DFT results

[DFT-r2SCAN] (010) TiSiO₄ surface (Cmmm, #65), thickness t = 6.3 Å: surface energy σ = 0.96 J m⁻²
[HISS] (001) Sc₄FeTe surface (C2/c, #15), thickness t = 10.1 Å: calculated bandgap = 0.00 eV
[DFT (LDA)] TiV₅, thin film exposing the (110) face, t_film ≈ 14 Å, surface ∥ parent {211}_cubic, outermost V → Cr: calculated bandgap = 0.00 eV
[DFT-PBEsol] MnFeCo₂ (I-4m2, #119), neutral iron-on-manganese antisite (Fe_Mn), 32-atom simulation cell (remark: doubtful): average outward movement of the atoms coordinating the defect site = 0.001 Å, greatest distance moved by any host atom = 0.016 Å
[DFT-PBEsol] Hf4CN (Cmmm), Ta substituting for Hf (next to 2 C and 1 N), 1 in 16: average DOS within approximately ±0.4 eV of the Fermi level = 0.465 states/eV per atom
[DFT (LDA)] Ti₂Ag (I4/mmm, #139), lead incorporated on the silver sublattice (Pb_Ag), 1 of 9 replaced: average DOS within approximately ±0.4 eV of the Fermi level = 0.911 states/eV per atom
[DFT-HSE06] Tl₂MoO₄ (C2, #5), cadmium incorporated on the thallium sublattice (Cd_Tl) (6-fold site), 1 of 8 replaced: calculated largest energy gap near the Fermi level = 2.871 eV, calculated energy gap between occupied and unoccupied states = 0.000 eV
[rMS-RPBEl] Sr₂AuGe₃ (Fmmm, #69), neutral gold-site vacancy (V_Au), 24-atom simulation cell, with respect to the elemental phases (remark: doubtful: it includes the strain energy of another functional's geometry): defect formation enthalpy ΔHf = 1.37 eV
[DFT-r2SCAN] Mg₃MoN₄ (Pmn2₁, #31), gallium incorporated on the magnesium sublattice (Ga_Mg) (site 1 of 2), 1 of 12 replaced: lattice parameter a = 6.700 Å, b lattice parameter = 5.800 Å, cell length c = 5.235 Å, average distance from the dopant site to its 4 nearest neighbors = 1.993 Å, ΔV/V (per-atom volumes) = -0.301 %
[vdW-DF2] Y2ZnAl (P4/mmm), neutral Y vacancy, 32-atom cell, from the pure elements (remark: doubtful: it includes the strain energy of another functional's geometry): defect formation enthalpy ΔHf = 1.44 eV
[DFT-r2SCAN] (010) Ta₂NiGe surface (P2₁/m, #11), thickness t = 5.4 Å: valence band maximum below the vacuum level = 4.29 eV
[r²SCAN+D3(BJ)] Ta2WGe3Si3 (C2): enthalpy of formation = -0.24 eV atom⁻¹
[PBEsol+D3(BJ)] (010) InGaAl₂P₂Sb₂ surface (Cm, #8), thickness t = 8.3 Å: calculated bandgap = 0.97 eV
[DFT-HSE06] Ru₃CoAgAl₅ (Cm, #8), neutral ruthenium-site vacancy (V_Ru) (next to 1 Ag, 7 Al, 2 Co and 4 Ru), 30-atom simulation cell, with respect to the elemental phases (remark: doubtful: it includes the strain energy of another functional's geometry): defect formation enthalpy ΔHf = 2.78 eV
[r²SCAN+D3(BJ)-ATM+SOC] ZrPd2Si2 (Cmc21), (010) surface, 16.8 Å film (remark: doubtful: it includes the strain energy of another functional's geometry): surface energy σ = 2.18 J m⁻²
[DFT (LDA)] (010) Li₂TlCl₃ surface (Immm, #71), thickness t = 7.7 Å: valence band maximum below the vacuum level = 6.51 eV